{"compound": "SnZr2S5Te", "space_group": "P1", "method": "rVV10", "modulus of rigidity (Hill average) [GPa]": 15.39, "VRH Young's modulus [GPa]": 39.68, "Poisson's ratio (Voigt–Reuss–Hill average)": 0.289}
{"compound": "AlGa4As3N2", "space_group": "C2", "system": "at 8 GPa", "method": "HSE06", "largest Ga–ligand distance in the first coordination shell [Å]": 1.977, "ΔV/V [%]": -6.307}